Simulation summary

amorphous InGaZnO_x (In/Ga/Zn molar ratio 1/1/2), O atom (neighbours Ga at 1.86 Å (which has 3 O), Zn at 2.01 Å (4 O), Zn at 2.04 Å (4 O), Zn at 2.06 Å (4 O); H at 2.14 Å; 2.14 Å from the defect) at an O vacancy with one H 3.4 Å away (charge 0; as H on metal; the missing O was bonded to 2 Ga and 1 Zn; the metals nearest to the vacant site are Ga at 1.3 Å, Ga at 2.0 Å, Zn at 2.6 Å, Zn at 3.1 Å and Zn at 3.4 Å) / HSE06 on r2SCAN geometries (remark: not checked against measurements; a learned potential made the glass; this form is never the stable one in HSE06) / isotropic ¹⁷O hyperfine coupling -44.4 MHz / principal ¹⁷O hyperfine value (smallest in size) -31.3 MHz / principal ¹⁷O hyperfine value (middle in size) -31.7 MHz / principal ¹⁷O hyperfine value (largest in size) -70.1 MHz
3C-SiC (F-43m), B on C's site next to interstitial H, 3C polytype, charge +1, spin 1/2, about C2v symmetry, nucleus: B with 1 H at 1.18 Å and 4 Si at 2.01 to 2.03 Å, part of the defect and with the most spin / DFT-HSE06 (remark: probably depends on the cell's size; in a test radical the isotropic part was over 25% off the all-electron value) / principal ¹¹B hyperfine value (smallest in size) -13.1 MHz / principal ¹¹B hyperfine value (middle in size) -13.2 MHz / principal ¹¹B hyperfine value (largest in size) 43.5 MHz / core-polarization part of the isotropic ¹¹B hyperfine coupling -25.2 MHz